Simulation summary

r²SCAN with spin–orbit coupling run on SnP3O9 (P312), electrons finished: Seebeck coefficient S at T = 600 K and doping concentration 1e+18 cm⁻³ = -611 uV/K, Seebeck coefficient S at T = 600 K and doping concentration 1e+19 cm⁻³ = -413 uV/K, Seebeck coefficient S at T = 600 K and doping concentration 1e+20 cm⁻³ = -220 uV/K, Seebeck coefficient S at T = 600 K and doping concentration 1e+21 cm⁻³ = -43 uV/K
HSE06 with spin–orbit coupling run on GeS2O6 (P2_1/c), hole transport (remark: The holes are so heavy that they may hop rather than move in bands, which the calculation assumes) finished: peak thermoelectric power factor per relaxation time at 300 K = 15 ×10¹⁰ W/(m K² s), peak thermoelectric power factor per relaxation time at 600 K = 19 ×10¹⁰ W/(m K² s), peak thermoelectric power factor per relaxation time at 900 K = 20 ×10¹⁰ W/(m K² s)